Ba4Pt3Ag [Pmm2] by r2SCAN => ε_2^inter(3 eV) 12, ε_2^inter(5 eV) 4.1
Ti2NbO6 [P-31m] by r2SCAN+U => largest spin magnetic moment in an atom-centered sphere 0.32 μB
diphosphorus trisulfide (P2S3) [Pmn21] by r2SCAN+rVV10 => energy above hull (E_hull) 43 meV per atom, crystal binding energy relative to isolated atoms 3.43 eV per atom, crystal density 2.12 g/cm^3
HgNi2TeO6 [R3] by HSE06 => calculated energy band gap 2.19 eV
Na3Pr2TmSe6 [C2/m] by r2SCAN+rVV10 => hole effective mass at 2° from the normal to the ab plane 0.93 m₀, m_h* perpendicular to that direction 1.2 m₀
C5H9NO2 [P212121] by r2SCAN + spin-orbit coupling => valence-band spin splitting 0.00 meV, energy separation of the spin-split conduction bands 0.00 meV
CsInGe [P4/nmm] by r2SCAN => real dielectric function ε_1(633 nm) 10, imaginary relative permittivity (2nk) at 633 nm 26
Hf2Pd9Ag [P4/mmm] by r2SCAN => 5d-projected electron count per Hf site in the occupied bands 2.7, mean energy of the filled hafnium 5d states measured from the Fermi level -3.18 eV, 4d-projected electron count per Pd site in the occupied bands 9.3, mean energy of the filled palladium 4d states measured from the Fermi level -2.78 eV, 4d-projected electron count per Ag site in the occupied bands 9.8, mean energy of the filled silver 4d states measured from the Fermi level -4.15 eV
SnVF5 [Immm] by r2SCAN+U shifted to the HSE06 gap => direct absorption onset at α = 1 μm⁻¹ 4.73 eV, calculated absorption edge offset above E_g 1.32 eV, direct absorption onset at α = 10 μm⁻¹ 5.80 eV, α at 589 nm (direct transitions only) 0.00 per μm, η_max of an ideal 0.5 μm thick solar cell (direct transitions only) 0.2 %
ZrVRu [Imma] by r2SCAN => reflectance at a wavelength of 450 nm 61 %, reflectance at a wavelength of 550 nm 61 %, reflectance at a wavelength of 633 nm 62 %, reflectance at a wavelength of 650 nm 62 %
Yb(SeO3)F [P21/c] by r2SCAN => 2p-projected electron count per O site in the occupied bands 4.9, barycentre of the filled part of the O 2p band referenced to the valence band edge E_v -2.77 eV, 2p-projected electron count per F site in the occupied bands 5.6, barycentre of the filled part of the F 2p band referenced to the valence band edge E_v -3.55 eV
Tl2MnCrF6 [I4/mmm] by r2SCAN+U => mean Bader basin volume V_Bader of Tl 26.0 Å^3, mean Bader basin volume V_Bader of Mn 9.6 Å^3, mean Bader basin volume V_Bader of Cr 10.3 Å^3, mean Bader basin volume V_Bader of F 13.6 Å^3
Ti3Nb3Ge2 [R32] by r2SCAN => d_NN(Ti–Nb) 2.55 Å, d_NN(Ti–Ge) 2.83 Å
Ca2Rh2In [C2/c] by r2SCAN => 4d-projected electron count per Rh site in the occupied bands 8.7, mean energy of the filled rhodium 4d states measured from the Fermi level -1.83 eV, 5s-projected electron count per In site in the occupied bands 1.4, mean energy of the filled indium 5s states measured from the Fermi level -5.73 eV, 5p-projected electron count per In site in the occupied bands 2.3, mean energy of the filled indium 5p states measured from the Fermi level -2.39 eV
Cu3Au-type TiZn3 by r2SCAN => electric field gradient V_zz at Ti 0.00 ×10²¹ V/m², electric field gradient V_zz at Zn 4.19 ×10²¹ V/m², asymmetry parameter of the electric field gradient at Zn 0.00, magnitude of the Zn quadrupole coupling constant 12.4 MHz, maximum zinc nuclear quadrupole resonance (NQR) frequency 3.71 MHz
CeNiZn [P-62m] by r2SCAN => d_NN(Ni–Zn) 2.51 Å, d_NN(Ce–Ni) 2.84 Å
Sc12Co6Sn [Im-3] by r2SCAN => orbital-resolved DOS at E_F for Sc 3d (eV⁻¹ per Sc atom) 0.37, orbital-resolved DOS at E_F for Co 3d (eV⁻¹ per Co atom) 0.27, orbital-resolved DOS at E_F for Sn 5s (eV⁻¹ per Sn atom) 0.004, orbital-resolved DOS at E_F for Sn 5p (eV⁻¹ per Sn atom) 0.088
AgCd2CoF8 [Cmmm] by r2SCAN+U => magnetic moment 0.00 μB per atom
Ca3Fe4P4 [I-43m] by r2SCAN shifted to the HSE06 gap => α at 589 nm (direct transitions only) 55 per μm, η_max of an ideal 0.5 μm thick solar cell (direct transitions only) 29.6 %
Sr3Se2S [Immm] by r2SCAN+rVV10 => G 32.5 GPa, modulus of elasticity in tension 79.8 GPa, Poisson ratio 0.23, crystal density 4.27 g/cm^3, B 49.0 GPa, universal anisotropy index A^U 0.64
Ba2HCl3 [Ibam] by r2SCAN+rVV10 => mean Bader basin volume V_Bader of Ba 26.6 Å^3, mean Bader basin volume V_Bader of H 13.9 Å^3, mean Bader basin volume V_Bader of Cl 31.3 Å^3
RbLiTeO3·2H2O [P1] by HSE06 => calculated energy band gap 5.21 eV
Fe2Bi3 [R-3c] by r2SCAN => V/N 23.9 Å^3/atom
PmAsO4 [I41/amd] by r2SCAN shifted to the HSE06 gap => n(0) 1.79, clamped-ion dielectric permittivity ε(∞) 3.21, RI at 589 nm 1.81, static electronic birefringence 0.082, double refraction for 589 nm light 0.085, ν_d 55
NaAgTeSe3 [P21/m] by r2SCAN+rVV10 => 4d-projected electron count per Ag site in the occupied bands 9.9, barycentre of the filled part of the Ag 4d band referenced to the valence band edge E_v -3.47 eV, 5s-projected electron count per Te site in the occupied bands 2.0, barycentre of the filled part of the Te 5s band referenced to the valence band edge E_v -11.58 eV, 5p-projected electron count per Te site in the occupied bands 3.2, 4p-projected electron count per Se site in the occupied bands 4.7
Y2RhAgC [P4/mmm] by r2SCAN => wavelength at the reflectance minimum 600 nm, reflectance at the dip 43 %
HoNi2Si2 [I4/mmm] by r2SCAN => orbital-resolved DOS at E_F for Ho 5d (eV⁻¹ per Ho atom) 0.66, orbital-resolved DOS at E_F for Ni 3d (eV⁻¹ per Ni atom) 0.73, orbital-resolved DOS at E_F for Si 3p (eV⁻¹ per Si atom) 0.32
ordered Hf0.5Ti1.5Ga [Pmc21] by r2SCAN => E_f -0.41 eV per atom
CaMgBi3 [Pbcm] by r2SCAN+rVV10 => 6s-projected electron count per Bi site in the occupied bands 1.9, mean energy of the filled bismuth 6s states measured from the Fermi level -10.85 eV, 6p-projected electron count per Bi site in the occupied bands 3.8, mean energy of the filled bismuth 6p states measured from the Fermi level -2.44 eV
WAl6 [Cmcm] by r2SCAN => plasma energy ħω_p 3.28 eV, rms band velocity at the Fermi level 4.37 ×10⁵ m/s, bulk resistivity × electron mean free path 22.2 ×10⁻¹⁶ Ω m², minimum plasma frequency 3.11 eV, maximum plasma frequency 3.60 eV, ρλ product along the best axis 17.6 ×10⁻¹⁶ Ω m²
BiInF6 [R-3] by r2SCAN => V/N 16.9 Å^3/atom
Ca6AgIn3 [P21/m] by r2SCAN => electric field gradient V_zz at Ag 4.16 ×10²¹ V/m², asymmetry parameter of the electric field gradient at Ag 0.36